pseudomorphic Pd on Pt(100) by r2SCAN+rVV10 -> biaxial coherency strain relative to the film's own unstrained face-centered cubic (100) plane (positive in tension) 0.9 %
amorphous phase of In-Ga-Zn-O with 10:1:1 cation stoichiometry, O atom (bonded to 3 In; 3.59 Å from the defect) at an O vacancy (charge 0; the missing O was bonded to 3 In; nearest metals In at 1.7 Å, In at 2.1 Å, In at 2.1 Å, In at 3.1 Å and In at 3.6 Å) by r²SCAN (remark: such values missed their lab check; a learned potential made the glass) -> C_Q(¹⁷O) 3.81 MHz, asymmetry ηQ of the quadrupole coupling tensor 0.36